Simulation summary

Q: What does r2SCAN-L give for substitutional Hf on the Ti site in Cu4PtTi (space group F-43m) (substitution level 1/4)?
A: The density of states N(E) averaged over approximately E_F ± 0.4 eV is 0.485 states/eV per atom.